DFT results

half-Heusler HfNiSn [F-43m], uniaxial strain ε = -3% along [111]; PBE; energy relative to the unstrained cell 10.44 meV/atom; uniaxial stress, positive in tension -5.847 GPa
Zn2GaAl3O8 [R-3m]; PBE0@PBE; calculated band gap 6.2 eV
cubic WO<sub>3</sub>, -3% axial strain along [110] at fixed cross-section; r²SCAN; lowest optical phonon at the zone centre (negative if imaginary) -301.5 cm⁻¹
TaPb2CGe2 [P3m1]; SCAN; density of states within about 0.2 eV of the Fermi level 0.426 states/eV per atom